Al3PAs2 [P3m1] by DFT (PBEsol) → elastic constant C13 40.78 GPa, elastic constant C33 149.1 GPa, elastic constant C44 36.44 GPa, Poisson's ratio (Hill average) 0.272, Vickers hardness (empirical estimate) 6.252 GPa, longitudinal speed of sound in a polycrystal 6.343 km/s
Ge₃Si₅C₈ [P3m1] by DFT (PBEsol) → elastic constant C13 57.13 GPa, elastic constant C33 512.4 GPa, elastic constant C44 146.7 GPa, Poisson's ratio (Hill average) 0.176, Vickers hardness (empirical estimate) 25.93 GPa, longitudinal speed of sound in a polycrystal 10.06 km/s